gaseous WF5(SH), name: pentafluoro(sulfanyl)tungsten | binary-encounter-Bethe (BEB) theory on G0W0 levels//ωB97X-D3(BJ) (remark: not checked against measurements) | σ_ion (total, electron impact, 100 eV): 13.3 Å² | σ_ion (total, electron impact, 200 eV): 11.8 Å² | σ_ion (total, electron impact, 500 eV): 7.60 Å² | σ_ion (total, electron impact, 1000 eV): 4.79 Å²
amorphous In-Zn oxide (In:Zn = 2:1), In atom (bonded to 6 O at 2.07 to 2.27 Å), defect-free, quenched sample 5 | r²SCAN (remark: such values missed their lab check, which had only other elements; a learned potential made the glass) | ¹¹⁵In quadrupole coupling C_Q (eQV_zz/h): -227 MHz | asymmetry parameter η of the electric field gradient tensor: 0.62
gaseous Sn(OH)4, name: tetrahydroxotin | binary-encounter-Bethe (BEB) theory on G0W0 levels//ωB97X-D3(BJ) (remark: not checked against measurements) | σ_ion (total, electron impact, 200 eV): 9.45 Å² | σ_ion (total, electron impact, 500 eV): 5.82 Å² | σ_ion (total, electron impact, 1000 eV): 3.60 Å²
lone Ag ad-atom on Pt(100) | transition-state theory on r2SCAN+rVV10 (remark: this method missed its lab check on barriers; the prefactor is assumed, and may be tenfold off) | Γex per path for adatom exchange with a surface atom at 25 °C: 0.0015 s⁻¹ | Γex per path for adatom exchange with a surface atom at 100 °C: 1.7 s⁻¹ | Γex per path for adatom exchange with a surface atom at 250 °C: 5200 s⁻¹ | Γex per path for adatom exchange with a surface atom at 400 °C: 450000 s⁻¹
Al₃YN₄ (space group Cm), Bi_Y center, atomically ordered alloy | DD-RSH-CAM | nearest-neighbour Bi–N distance, charge state -1: 2.29 angstrom | bismuth displacement from the lattice site in the -1 charge state: 0.27 angstrom
short-circuited thin-film capacitor of (001)-oriented P4mm PbTiO₃ contacted by the RuO₂ planes of two SrRuO₃(001) electrodes, 17-cation-plane film, PbO termination, cubic perovskite SrRuO₃ electrodes coherently strained to the film, sharp single-domain model, top terminal cation plane fully Ca-substituted, polarization down, planes numbered from the top (the interface P points away from) | r2SCAN+rVV10 (remark: not checked against measurements) | layer-averaged cation Bader charge (cation layer 7): 1.44 e | layer-averaged cation Bader charge (cation layer 8): 2.31 e | layer-averaged cation Bader charge (cation layer 9): 1.44 e | layer-averaged cation Bader charge (cation layer 10): 2.31 e | layer-averaged cation Bader charge (cation layer 11): 1.44 e | layer-averaged cation Bader charge (cation layer 12): 2.31 e
2-atom Nb cluster on the bare GaAs(110) surface, lowest-energy geometry found, no chemical reaction with the support | r2SCAN+rVV10 (remark: this method missed its lab check; an atom lies within the surface; rests on an intact structure that is metastable against reacting with the surface) | per-atom dissociation energy of the supported cluster into isolated adatoms: 0.50 eV | reaction energy for cluster(N) → cluster(N−1) + isolated adatom, all adsorbed: 1.00 eV | E_form per atom (vs. bulk metal): 1.99 eV | energy released per atom on forming the adsorbed cluster from free gas-phase atoms (positive if exothermic): 4.77 eV
Ti atom occupying an W site in amorphous Ta₄₀W₃₅Si₂₅, mean of the per-site values | RPBE on r2SCAN geometries (remark: not checked against measurements; a learned potential made the glass; only 1 site gave a value; sites were chosen for an easy hop of the host's atom) | attractive interaction energy with a neighbouring W vacancy (negative if repulsive): -0.13 eV | migration barrier into a neighboring W vacancy: 1.94 eV | activation energy offset from tungsten self-diffusion by vacancy hopping (migration energy difference minus vacancy binding energy): -0.52 eV
polar orthorhombic (Pca21) ZrO2 with Nd on 6.25% of the cation sites and compensating vacancies on 1.56% of the O sites, (111) film at 0% biaxial strain, one quasi-random Zr30Nd2O63 cell, uniform polarization reversal with the polar and spacer layers swapping roles | r2SCAN+rVV10 (remark: this method missed its lab check; real films switch at far lower fields) | intrinsic coercive field from the maximum slope of the switching path, forward: 8.0 MV/cm | backward-switching intrinsic Ec, from the steepest gradient of the energy–polarization path: 3.7 MV/cm
decomposition of adsorbed CCCHCC to adsorbed CCHCC and adsorbed atomic carbon on Al/Ru-terminated RuAl(110) | rev-vdW-DF2 (remark: this method missed its lab check) | barrier height from the adsorbed reactant to the transition state: 1.62 eV
prereaction complex for gas-phase formation of In(CH₃O)₃ and HCl from In(CH₃O)₂Cl and CH₃OH by protonolysis, S = 0 | ωB97X-D3(BJ) | H–Cl distance (bond formed in the reaction): 4.22 angstrom | Mayer bond order of the H–Cl bond formed in the reaction: 0.00
gaseous RuO2I, name: iododioxoruthenium | binary-encounter-Bethe (BEB) theory on Hartree-Fock orbitals with an ωB97M-V threshold (remark: not checked against measurements; Hartree-Fock's electronic state differs from DFT's, so it's rougher) | σ_ion (total, electron impact, 10 eV): 0.0101 Å²
F-43m AlAs containing 3.4×10²⁰ cm⁻³ of Zn_Al defects (1.56% of Al sites), periodic neutral impurities, r2SCAN lattice of the undoped host, spin-orbit coupling neglected | LAK on r2SCAN geometries (remark: the same calculation in HSE06 missed its lab check) | theoretical change in the gap between the host-like VBM and CBM on doping: -0.058 eV
clean TiN(100), Cl atom (bonded to Ti of the surface) of the adsorbed product of the step SiCl3* → SiCl2* + Cl* (earlier: Si2Cl6 dissociates at its bond to SiCl3; SiCl3 = trichlorosilyl), surface coverage 0.86 nm⁻² | PBEsol ΔSCF on r2SCAN+rVV10 geometries (remark: its lab check passed, but had no case like this; the program warned about the relaxation's electronic state; the product may have lower forms) | binding energy of the Cl 2p3/2 photoemission line (zero at the Fermi level, calibrated using one measured line): 197.86 eV
α-quartz SiO2 (space group P3221), N on O's site next to Zr on Si's site, charge +2, spin 1/2, about C1 symmetry, nucleus: O with 2 Si at 1.58 to 1.64 Å, 2.75 Å from the atom with the most spin | r2SCAN on HSE06 geometries (remark: in a test radical the isotropic part was over 25% off the all-electron value) | Fermi contact hyperfine coupling a_iso of ¹⁷O: -5.71 MHz | ¹⁷O anisotropic hfi parameter (A∥ − a)/2: -4.90 MHz
amorphous oxide of Ga and Zn in the atomic ratio 1:5, H atom (neighbours Zn at 1.62 Å (which has 3 O), Zn at 1.80 Å (4 O); nearest O at 2.51 and 2.73 Å) at interstitial H (charge -1; as H on metal; nearest metals Zn at 1.6 Å, Zn at 1.8 Å, Zn at 3.0 Å, Zn at 3.0 Å and Zn at 3.2 Å) | HSE06 on r2SCAN geometries (remark: such values missed their lab check, which had only other elements; a learned potential made the glass; usually not the lowest form at this charge) | ²H quadrupole coupling constant C_Q: 0.063 MHz | asymmetry parameter η of the electric field gradient tensor: 0.34
bare, unpassivated amorphous Al₂O₃, surface O atom (bonded to 3 Al; 3.2 Å below the adsorbate-free surface's top heavy atom) beside reacted MeOH (split into CH3O (on Al) and H (on O)), surface coverage 0.90 nm⁻² | r2SCAN on r2SCAN+rVV10 geometries (remark: one small patch, and a learned potential made the glass; other products may be lower) | ground-state Bader charge of O: -1.68 e | Bader charge on core-ionised O, counting the hole's positive charge: -0.97 e
otherwise H-covered Si(110), reaction GeH4(g) → GeH3* + H* (dissociative adsorption) at two top atoms that face each other across a trough (bare Si and bare Si), 1.25 nm² cell | r2SCAN+rVV10 (remark: not checked against measurements) | pre-reaction adsorption energy, negative when bound: -0.10 eV | reaction energy relative to the separated reactants: -2.49 eV
an extra In atom in amorphous WN, relaxed from the largest voids, mean over sites | PBEsol on r2SCAN geometries (remark: the same calculation in r2SCAN missed its lab check; a learned potential made the glass; the glass settled further at some sites; an estimate, as the glass settled further at some sites; other atoms move most in some hops; single hops understate the barrier to diffusion) | saddle-point energy of the lowest-barrier hop relative to bulk In: 3.80 eV
protonolysis reaction ReCl₅(g) + HI(g) → ReCl₄I(g) + HCl(g) | ωB97X-D3(BJ) | r(Re–Cl) of the reacting bond in the first reactant: 2.29 angstrom | Mayer bond order of the reacting Re-Cl bond in the first reactant: 1.04 | Hirshfeld charge of Re in the first reactant: 0.46 e | bond distance d(H–I) (reactant 2, reacting bond): 1.61 angstrom | Mayer bond order of the reacting H-I bond in the second reactant: 0.99
beta-silicon carbide, Ru_Si center, 3C polytype, charge +1, spin 1/2, about D2d symmetry, nucleus: Si with 4 C at 1.88 to 1.89 Å, 6.17 Å from the atom with the most spin, mean of 4 alike | HSE (remark: the isotropic part lacks core polarization) | ²⁹Si isotropic hf coupling (Axx + Ayy + Azz)/3: -1.65 MHz | anisotropic ²⁹Si hyperfine constant b (A∥ = a + 2b): -0.32 MHz
gaseous TiCpBr2, name: dibromo(cyclopentadienyl)titanium | binary-encounter-Bethe (BEB) theory on Hartree-Fock orbitals with an ωB97M-V threshold (remark: not checked against measurements; its ionization threshold is unsure) | σ_ion (total, electron impact, 8 eV): 0.00232 Å² | σ_ion (total, electron impact, 10 eV): 0.166 Å² | σ_ion (total, electron impact, 12 eV): 1.19 Å²
amorphous InGaZnO₄ capped with amorphous Al₂O₃, O atom (bonded to 1 Ga at 1.83 Å, 1 Al at 1.84 Å and 1 Cu at 1.91 Å; bonded to the added Cu; 0.7 Å into the amorphous InGaZnO4 from the interface) at Cu on Ga's site with added H (charge 0; spin moment 1 μB; 1.5 Å into the amorphous InGaZnO4 from the interface) in a stack | r2SCAN ΔSCF on HSE06 geometries (remark: atoms' shifts narrowly missed their lab check; one small model of the interface; the mean of any spin-split line; includes a wider rearrangement of the stack) | core-level shift (CLS) of O 1s from its mean binding energy inside the pristine (defect-free) amorphous InGaZnO₄: 0.15 eV
a single Pd adatom on bare rutile TiO2(110), unreacted with the surface | rev-vdW-DF2 (remark: the same calculation in r2SCAN+rVV10 missed its lab check; depends on the slab's thickness) | single-atom adsorption strength relative to the gas-phase atom (higher = more strongly bound): 1.67 eV
Ga₂O₃ (amorphous), O atom (bonded to 3 Ga; 3.15 Å from the defect) at interstitial H (charge -1; as a hydroxyl; nearest metals Ga at 2.4 Å, Ga at 2.4 Å, Ga at 2.9 Å, Ga at 3.3 Å and Ga at 3.4 Å) | LAK on r2SCAN geometries (remark: such values missed their lab check; a learned potential made the glass; metals trap two of the electrons; includes a lasting rearrangement of the glass) | oxygen-17 quadrupolar coupling C_Q: 5.31 MHz
polar orthorhombic hafnia (space group Pca2₁), Ti_Hf center, charge -2, spin 1, about C1 symmetry, nucleus: Hf with 7 O at 2.04 to 2.23 Å, 3.88 Å from the atom with the most spin | r2SCAN on HSE06 geometries (remark: the electron may be partly the host's own) | Voronoi spin population of the atom: 0.006 electrons
indium(III) phosphide (InP) (space group F-43m), (110) cleavage through a layer of interstitial H, 2.03 H/nm² (1 per 2 in-plane primitive cells), charge-neutral cell, cleaved between planes 2.09 Å apart, In and P in the outermost layer of both faces | r²SCAN | maximum local magnetic moment at a rigid opening of 0.25 Å: 0.22 μB | maximum local magnetic moment at a rigid opening of 0.45 Å: 0.22 μB | maximum local magnetic moment at a rigid opening of 0.61 Å: 0.22 μB | maximum local magnetic moment at a rigid opening of 0.65 Å: 0.22 μB | maximum local magnetic moment at a rigid opening of 0.9 Å: 0.21 μB | maximum local magnetic moment at a rigid opening of 1.4 Å: 0.19 μB
2H-molybdenum disulphide, Vac_S center, M_tot = 0 μ_B at q = 0, M_tot = 1 μ_B at q = -1 | HSE (remark: may be a broken-symmetry spin state) | charge-state transition level (0/-) referenced to the VBM: 0.74 eV | charge-state transition level (0/-) under the CBM: 0.60 eV
the reaction Hf(CH3O)(MeCp)2(CH3)* → Hf(MeCp)2(CH3)* + CH3O* on Si-terminated HfSi(210) (axes b < c < a) | rev-vdW-DF2 (remark: DFT didn't follow the whole path) | Hf-O separation at the saddle point for the dissociating bond: 3.04 angstrom | magnitude of the imaginary vibrational wavenumber at the saddle point, slab kept rigid: 50 cm-1 | net adsorbate charge at the transition state from Bader analysis: -0.29 e | zero-point energy correction to the forward activation energy: -0.02 eV
Co(CH₃CH(CH₃)NCHCNCH(CH₃)CH₃) adsorbate on CoSi₂(110) with mixed Co/Si termination | rev-vdW-DF2 (remark: this method missed its lab check) | formation energy referenced to solid Co and gas-phase CH₄, NH₃ and H₂: 5.23 eV
amorphous phase of In-Ga-Zn-O with 2:1:2 cation stoichiometry, O atom (bonded to 2 In and 1 Zn; to 2 In and 2 Zn without the defect; 3.98 Å from the defect) at interstitial H (charge -1; as a hydroxyl; nearest metals Zn at 2.3 Å, Zn at 2.4 Å, In at 2.4 Å, Zn at 2.5 Å and Ga at 3.3 Å) | r²SCAN (remark: such values missed their lab check; a learned potential made the glass; it may ionize in a larger cell; metals trap two of the electrons, and in HSE06 such forms are almost never as stable as charge +1) | oxygen-17 quadrupolar coupling C_Q: 3.95 MHz | asymmetry parameter η of the electric field gradient tensor: 0.64
second transition state in the aqueous cleavage of the Si-O bond of Si(OH)2-O in the ring Si(OH)2O(SiH2O) (a cluster model of strained SiO2) by HF2⁻ with NH4⁺, 3 further explicit waters, etchant at 1 mol/L, its parts already together, associative path; at this point: Si-O breaks and H transfer | B3LYP-D4/C-PCM | distance between the central Si and the leaving O: 2.121 angstrom | imaginary frequency (absolute value): 243 cm-1